Computed values

formula	case	functional	remark	result
amorphous-phase La2Si2O7	one Ar atom, at one cell's bottleneck, in a ring of 4 La, 1 Si and 5 O atoms, centred 1.68 Å from the nearest atom of the undisturbed glass, closest contact Ar to O 2.60 Å	PBE0-D3(BJ) on r2SCAN+rVV10 geometries	not checked against measurements; a learned potential made the glass; bonds of the glass change; one of the path's saddles is unconfirmed, so the barrier may be too low	energy barrier for permeation from the gas phase to the highest saddle point on the most favourable path through the glass 2.18 eV; energy barrier for diffusion along the easiest path through the glass (highest point minus lowest-energy site) 1.70 eV
amorphous-phase Nb2O5	one Kr atom, at one cell's bottleneck, in a ring of 7 Nb and 7 O atoms, centred 1.97 Å from the nearest atom of the undisturbed glass, closest contact Kr to O 2.72 Å	rev-vdW-DF2 on r2SCAN+rVV10 geometries	not checked against measurements; a learned potential made the glass; bonds of the glass change	energy barrier for permeation from the gas phase to the highest saddle point on the most favourable path through the glass 3.00 eV; energy barrier for diffusion along the easiest path through the glass (highest point minus lowest-energy site) 2.39 eV
amorphous-phase GeS2	one Xe atom, at one cell's bottleneck, in a ring of 12 Ge and 12 S atoms, centred 2.73 Å from the nearest atom of the undisturbed glass, closest contact Xe to S 3.35 Å	r2SCAN on r2SCAN+rVV10 geometries	not checked against measurements; a learned potential made the glass; the top is approximate, as no saddle converged	energy barrier for permeation from the gas phase to the highest saddle point on the most favourable path through the glass 0.85 eV; energy barrier for diffusion along the easiest path through the glass (highest point minus lowest-energy site) 0.93 eV
amorphous ZrSiO4	one H2 molecule, at one cell's bottleneck, in a ring of 2 Zr, 3 Si and 5 O atoms, centred 1.96 Å from the nearest atom of the undisturbed glass, closest contact H to O 2.12 Å	r2SCAN on r2SCAN+rVV10 geometries	not checked against measurements; a learned potential made the glass	energy barrier for permeation from the gas phase to the highest saddle point on the most favourable path through the glass 0.94 eV; energy barrier for diffusion along the easiest path through the glass (highest point minus lowest-energy site) 0.91 eV
amorphous-phase Ta2O5	one triplet O2 molecule	rev-vdW-DF2 on r2SCAN+rVV10 geometries	not checked against measurements; a learned potential made the glass; the search can miss sites where the gas takes an electron or reacts; in some cells the barrier is only a lower bound for its path, or one of the path's saddles is unconfirmed, so the barrier may be too low, or a lower path may be missing, or the gas only turns or shifts at the saddle, or the top is approximate, as no saddle converged	median permeation activation energy EP (5 cells, maximum along the most favorable pathway through the glass, measured from the free gas) 2.15 eV; activation energy for diffusion, from the most stable site to the top of the easiest path through the glass (median of 5 cells) 2.03 eV
amorphous-phase Na2Si2O5	one Ar atom, at one cell's bottleneck, in a ring of 2 Na, 5 Si and 7 O atoms, centred 1.3 Å from the nearest atom of the undisturbed glass, closest contact Ar to O 2.60 Å	rev-vdW-DF2 on r2SCAN+rVV10 geometries	not checked against measurements; a learned potential made the glass; bonds of the glass change	energy barrier for permeation from the gas phase to the highest saddle point on the most favourable path through the glass 1.66 eV; energy barrier for diffusion along the easiest path through the glass (highest point minus lowest-energy site) 1.47 eV
amorphous-phase MgSiO3	one Ar atom, at one cell's bottleneck, in a ring of 3 Mg, 3 Si and 6 O atoms, centred 2.03 Å from the nearest atom of the undisturbed glass, closest contact Ar to O 2.60 Å	rev-vdW-DF2 on r2SCAN+rVV10 geometries	not checked against measurements; a learned potential made the glass; bonds of the glass change; one of the path's saddles is unconfirmed, so the barrier may be too low; a lower path may be missing	energy barrier for permeation from the gas phase to the highest saddle point on the most favourable path through the glass 4.01 eV; energy barrier for diffusion along the easiest path through the glass (highest point minus lowest-energy site) 3.54 eV
amorphous SiO_x (x = 1.75) in a supercell of composition Si40O70	one triplet O2 molecule, at one cell's bottleneck, in a ring of 8 Si and 8 O atoms, centred 2.3 Å from the nearest atom of the undisturbed glass, closest contact O to O 2.65 Å	rev-vdW-DF2 on r2SCAN+rVV10 geometries	not checked against measurements; the glass is a bond-switching model; the search can miss sites where the gas takes an electron or reacts	energy barrier for permeation from the gas phase to the highest saddle point on the most favourable path through the glass 0.23 eV; energy barrier for diffusion along the easiest path through the glass (highest point minus lowest-energy site) 0.50 eV
amorphous As2Se3	one H2O molecule	PBE0-D3(BJ) on r2SCAN+rVV10 geometries	not checked against measurements; a learned potential made the glass; in some cells one of the path's saddles is unconfirmed, so the barrier may be too low, or a lower path may be missing	median permeation activation energy EP (5 cells, maximum along the most favorable pathway through the glass, measured from the free gas) 0.20 eV; activation energy for diffusion, from the most stable site to the top of the easiest path through the glass (median of 5 cells) 0.76 eV
hydrogenated amorphous silicon carbonitride (SiCN:H) with 39% H (modelled as Si36N22C28H54)	one CO2 molecule, at one cell's bottleneck, in a ring of 14 Si, 8 C and 6 N atoms, centred 1.98 Å from the nearest atom of the undisturbed glass, closest contact O to H 2.27 Å	r2SCAN on r2SCAN+rVV10 geometries	not checked against measurements; the glass is a bond-switching model; for the intact gas, which may also react with the glass	energy barrier for permeation from the gas phase to the highest saddle point on the most favourable path through the glass 0.47 eV; energy barrier for diffusion along the easiest path through the glass (highest point minus lowest-energy site) 0.66 eV
amorphous-phase GeSe2	one He atom	r2SCAN+rVV10	not checked against measurements; a learned potential made the glass	median permeation activation energy EP (5 cells, maximum along the most favorable pathway through the glass, measured from the free gas) 0.28 eV; zero-point-corrected permeation barrier (maximum along the most favorable pathway through the glass, referenced to the isolated gas-phase species, median of 5 simulation cells) 0.32 eV; activation energy for diffusion, from the most stable site to the top of the easiest path through the glass (median of 5 cells) 0.31 eV; ZPE-corrected diffusion barrier (highest point on the lowest-barrier path through the glass, relative to the most stable site, median of 5 cells) 0.33 eV
amorphous-phase Ga2O3	one N2 molecule, at one cell's bottleneck, in a ring of 5 Ga and 5 O atoms, centred 1.68 Å from the nearest atom of the undisturbed glass, closest contact N to O 2.17 Å	rev-vdW-DF2 on r2SCAN+rVV10 geometries	not checked against measurements; a learned potential made the glass; for the intact gas, which may also react with the glass; a lower path may be missing	energy barrier for permeation from the gas phase to the highest saddle point on the most favourable path through the glass 4.36 eV; energy barrier for diffusion along the easiest path through the glass (highest point minus lowest-energy site) 3.34 eV
amorphous-phase GeSe	one H2O molecule, at one cell's bottleneck, centred 2.07 Å from the nearest atom of the undisturbed glass, closest contact H to Se 2.00 Å	rev-vdW-DF2 on r2SCAN+rVV10 geometries	not checked against measurements; a learned potential made the glass; bonds of the glass change; what the saddle joins is unconfirmed; the barrier is only a lower bound for its path; a lower path may be missing	energy barrier for permeation from the gas phase to the highest saddle point on the most favourable path through the glass 0.87 eV; energy barrier for diffusion along the easiest path through the glass (highest point minus lowest-energy site) 1.13 eV
B-doped silica glass with B/Si = 4/15 (simulated as Si30B8O72)	one He atom, at one cell's bottleneck, in a ring of 8 Si and 8 O atoms, centred 2.14 Å from the nearest atom of the undisturbed glass, closest contact He to O 2.36 Å	rev-vdW-DF2 on r2SCAN+rVV10 geometries	not checked against measurements; the glass is a bond-switching model	energy barrier for permeation from the gas phase to the highest saddle point on the most favourable path through the glass 0.27 eV; energy barrier for diffusion along the easiest path through the glass (highest point minus lowest-energy site) 0.30 eV
amorphous-phase TiSi2O6	one CH4 molecule, at one cell's bottleneck, in a ring of 2 Ti, 5 Si and 7 O atoms, centred 1.8 Å from the nearest atom of the undisturbed glass, closest contact H to O 1.99 Å	PBE0-D3(BJ) on r2SCAN+rVV10 geometries	not checked against measurements; a learned potential made the glass; bonds of the glass change; a lower path may be missing	energy barrier for permeation from the gas phase to the highest saddle point on the most favourable path through the glass 1.63 eV; energy barrier for diffusion along the easiest path through the glass (highest point minus lowest-energy site) 1.96 eV
amorphous GeO2	one N2 molecule	rev-vdW-DF2 on r2SCAN+rVV10 geometries	not checked against measurements; a learned potential made the glass; in some cells the top is approximate, as no saddle converged	median permeation activation energy EP (5 cells, maximum along the most favorable pathway through the glass, measured from the free gas) 0.78 eV; activation energy for diffusion, from the most stable site to the top of the easiest path through the glass (median of 5 cells) 1.05 eV
amorphous-phase Sc2O3	one Kr atom, at one cell's bottleneck, in a ring of 5 Sc and 5 O atoms, centred 1.16 Å from the nearest atom of the undisturbed glass, closest contact Kr to O 2.52 Å	r2SCAN on r2SCAN+rVV10 geometries	not checked against measurements; a learned potential made the glass; bonds of the glass change; a lower path may be missing	energy barrier for permeation from the gas phase to the highest saddle point on the most favourable path through the glass 5.58 eV; energy barrier for diffusion along the easiest path through the glass (highest point minus lowest-energy site) 3.96 eV
amorphous HfAl2O5	one H2 molecule, at one cell's bottleneck, in a ring of 3 Al, 2 Hf and 5 O atoms, centred 1.59 Å from the nearest atom of the undisturbed glass, closest contact H to O 1.93 Å	PBE0-D3(BJ) on r2SCAN+rVV10 geometries	not checked against measurements; a learned potential made the glass; bonds of the glass change; for the intact gas, which may also react with the glass	energy barrier for permeation from the gas phase to the highest saddle point on the most favourable path through the glass 1.76 eV; energy barrier for diffusion along the easiest path through the glass (highest point minus lowest-energy site) 1.50 eV
amorphous-phase SnO2	one H2 molecule, at one cell's bottleneck, in a ring of 4 Sn and 4 O atoms, centred 1.6 Å from the nearest atom of the undisturbed glass, closest contact H to O 1.79 Å	rev-vdW-DF2 on r2SCAN+rVV10 geometries	not checked against measurements; a learned potential made the glass; for the intact gas, which may also react with the glass	energy barrier for permeation from the gas phase to the highest saddle point on the most favourable path through the glass 2.96 eV; energy barrier for diffusion along the easiest path through the glass (highest point minus lowest-energy site) 3.08 eV
amorphous-phase ZnSnO3	one H2 molecule	rev-vdW-DF2 on r2SCAN+rVV10 geometries	not checked against measurements; a learned potential made the glass; for the intact gas, which may also react with the glass; in some cells one of the path's saddles is unconfirmed, so the barrier may be too low, or a lower path may be missing, or the gas reacts beyond the saddle, or the energy may include a settling of the glass	median permeation activation energy EP (3 cells, maximum along the most favorable pathway through the glass, measured from the free gas) 1.71 eV
amorphous-phase CaMgSi2O6	one triplet O2 molecule, at one cell's bottleneck, in a ring of 2 Ca, 1 Mg, 3 Si and 6 O atoms, centred 1.74 Å from the nearest atom of the undisturbed glass, closest contact O to O 2.30 Å	r2SCAN on r2SCAN+rVV10 geometries	not checked against measurements; a learned potential made the glass; bonds of the glass change; the search can miss sites where the gas takes an electron or reacts; a lower path may be missing	energy barrier for permeation from the gas phase to the highest saddle point on the most favourable path through the glass 3.07 eV; energy barrier for diffusion along the easiest path through the glass (highest point minus lowest-energy site) 2.42 eV
CH2-bridged OSG (SiCOH) with CH2 at 25% of the bridging sites (modeled as Si32C16O48H32)	one NH3 molecule, at one cell's bottleneck, in a ring of 10 Si, 3 C and 7 O atoms, centred 2.07 Å from the nearest atom of the undisturbed glass, closest contact H to O 1.94 Å	PBE0-D3(BJ) on r2SCAN+rVV10 geometries	not checked against measurements; the glass is a bond-switching model	energy barrier for permeation from the gas phase to the highest saddle point on the most favourable path through the glass 0.29 eV; energy barrier for diffusion along the easiest path through the glass (highest point minus lowest-energy site) 0.78 eV
amorphous Y2O3	one H2 molecule, at one cell's bottleneck, in a ring of 3 Y and 3 O atoms, centred 1.81 Å from the nearest atom of the undisturbed glass, closest contact H to Y 2.10 Å	r2SCAN on r2SCAN+rVV10 geometries	not checked against measurements; a learned potential made the glass; for the intact gas, which may also react with the glass	energy barrier for permeation from the gas phase to the highest saddle point on the most favourable path through the glass 1.66 eV; energy barrier for diffusion along the easiest path through the glass (highest point minus lowest-energy site) 1.47 eV
amorphous Hf2Si2O5N2	one He atom	r2SCAN on r2SCAN+rVV10 geometries	not checked against measurements; a learned potential made the glass	median permeation activation energy EP (5 cells, maximum along the most favorable pathway through the glass, measured from the free gas) 0.90 eV